| formula | symmetry | system | method | remark | result | measured |
|---|---|---|---|---|---|---|
| ordered K2RbAu2Br0.5Cl0.5 | I-4m2, tetragonal | - | r²SCAN+D4 | doubtful | direction-averaged optical dielectric constant 4.574; mean long-wavelength refractive index 2.139 | - |
| BiCaSrI | R3m, rhombohedral | - | GGA-PBEsol | doubtful | direction-averaged optical dielectric constant 7.720; mean long-wavelength refractive index 2.779 | - |
| ordered Mg0.25Zn0.75S0.25Te0.75 | R3m, rhombohedral | cell parameters taken from CdZn3STe3 | GGA-PBEsol | doubtful | direction-averaged optical dielectric constant 7.685; mean long-wavelength refractive index 2.772 | - |
| La2SeSF2 | Imm2, orthorhombic | - | r²SCAN+D3(BJ) | - | direction-averaged optical dielectric constant 5.514; mean long-wavelength refractive index 2.348 | - |
| AuLa2LiO2Se2 | P-4m2, tetragonal | +2.4% equibiaxial strain in (001), other strain components zero | r²SCAN | - | direction-averaged optical dielectric constant 6.837; mean long-wavelength refractive index 2.615 | - |
| AlCsSeS | Ama2, orthorhombic | - | GGA-PBEsol | - | direction-averaged optical dielectric constant 3.540; mean long-wavelength refractive index 1.881 | - |
| InCd2AgS4 | I-42m, tetragonal | (001) in-plane biaxial strain of -3% | GGA-PBEsol | doubtful | direction-averaged optical dielectric constant 7.550; mean long-wavelength refractive index 2.748 | - |
| ordered NaIn0.5Ga0.5H2 | Amm2, orthorhombic | - | GGA-PBEsol | doubtful: two programs disagree under PBEsol | direction-averaged optical dielectric constant 7.431; mean long-wavelength refractive index 2.726 | - |
| Mg5Be3S6Se2 | P3m1, trigonal | - | AK13 | - | direction-averaged optical dielectric constant 3.811; mean long-wavelength refractive index 1.952; birefringence Δn (n_e − n_o) -0.040 | - |
| Mg2SrH6 | P-31m, trigonal | - | r²SCAN+D4 | - | direction-averaged optical dielectric constant 3.352; mean long-wavelength refractive index 1.831; birefringence Δn (n_e − n_o) -0.038 | - |
| Cu2TlCsBr3Cl | P1, triclinic | (001) in-plane biaxial strain of -2.4% | r²SCAN+D4 | - | direction-averaged optical dielectric constant 3.484; mean long-wavelength refractive index 1.867 | - |
| ordered SrBa0.5Ca0.5MgPAs | Cm, monoclinic | - | r²SCAN | - | direction-averaged optical dielectric constant 7.423; mean long-wavelength refractive index 2.724 | - |
| Bi2O2S | Pnnm | at 12 GPa | GGA-PBEsol | doubtful | direction-averaged optical dielectric constant 11.35; mean long-wavelength refractive index 3.369 | - |
| ordered Ba0.5Ca0.5InAlTe4 | P422, tetragonal | -3% equibiaxial strain in (001), other strain components zero | GGA-PBEsol | doubtful | direction-averaged optical dielectric constant 10.08; mean long-wavelength refractive index 3.175 | - |
| Na2TeSOF4 | Cm, monoclinic | - | r²SCAN+D4 | - | direction-averaged optical dielectric constant 2.488; mean long-wavelength refractive index 1.577 | - |
| ordered BeTe0.25Se0.75 | Amm2, orthorhombic | - | AM05 | - | direction-averaged optical dielectric constant 6.184; mean long-wavelength refractive index 2.487 | - |
| Zn2PbSeTe2 | Cm, monoclinic | cell parameters taken from PbCd2SeTe2 | GGA-PBEsol | doubtful | direction-averaged optical dielectric constant 9.096; mean long-wavelength refractive index 3.016 | - |
| GaBNAs | Amm2, orthorhombic | - | AK13 | - | direction-averaged optical dielectric constant 6.081; mean long-wavelength refractive index 2.466 | - |
| TlNaSe3 | Cm, monoclinic | - | r²SCAN | doubtful: it relaxed to a cell whose proportions differ from the given one's by over 8% | direction-averaged optical dielectric constant 8.481; mean long-wavelength refractive index 2.912 | - |
| beta-Al2TiO5 | Cmcm | +1.5% biaxial strain in the (100) plane | r²SCAN+D3(BJ)-ATM | - | direction-averaged optical dielectric constant 3.859; mean long-wavelength refractive index 1.964 | unstrained Al2TiO5 (Cmcm): refractive index 2.06 (at 589 nm, greatest principal value) |
| ordered In0.6Al0.4P0.4As0.6 | R3m, rhombohedral | - | GGA-PBEsol | doubtful | direction-averaged optical dielectric constant 11.45; mean long-wavelength refractive index 3.384 | - |
| In2H2I3Br | Fmm2, orthorhombic | - | GGA-PBEsol | doubtful | direction-averaged optical dielectric constant 6.668; mean long-wavelength refractive index 2.582 | - |
| ordered Rb0.5K0.5TlS | Pm, monoclinic | - | r²SCAN | - | direction-averaged optical dielectric constant 5.078; mean long-wavelength refractive index 2.253 | - |
| ordered Cs0.5K0.25Rb0.25CaSb | I4mm, tetragonal | - | DFT-LDA | - | direction-averaged optical dielectric constant 6.481; mean long-wavelength refractive index 2.546 | - |
| ScS2 | C2/m, monoclinic | - | r²SCAN | - | direction-averaged optical dielectric constant 8.010; mean long-wavelength refractive index 2.830 | - |
| In3GaTeSe3 | Pm | - | EV93 | - | direction-averaged optical dielectric constant 10.63; mean long-wavelength refractive index 3.261 | - |
| wurtzite ZnTe | - | - | r²SCAN | - | direction-averaged optical dielectric constant 7.654; mean long-wavelength refractive index 2.767 | ZnTe (F-43m): electronic permittivity 7.3 (optical dielectric constant); ZnTe (zincblende, F-43m): refractive index 2.72 (at 2870 nm) |
| Zn2TiGeO6 | R3 | - | GGA-PBEsol | - | direction-averaged optical dielectric constant 5.660; mean long-wavelength refractive index 2.379; birefringence Δn (n_e − n_o) -0.051 | - |
| TlSrCsI6 | P312, trigonal | - | r²SCAN | - | direction-averaged optical dielectric constant 3.540; mean long-wavelength refractive index 1.881 | - |
| CuMgCsSe2 | Cmme, orthorhombic | - | r²SCAN | - | direction-averaged optical dielectric constant 4.425; mean long-wavelength refractive index 2.104 | - |
| Tl3VSe4 | I-43m | - | r²SCAN | - | direction-averaged optical dielectric constant 8.126; mean long-wavelength refractive index 2.851; birefringence Δn (n_e − n_o) 0.000 | - |
| Zn4BeSeTe4 | Imm2, orthorhombic | (100) in-plane biaxial strain of +1% | GGA-PBEsol | doubtful | direction-averaged optical dielectric constant 8.487; mean long-wavelength refractive index 2.913 | - |